[r²SCAN] Li7TaO6 in R3, #146: net magnetic moment μ = 0.0 Bohr magnetons per atom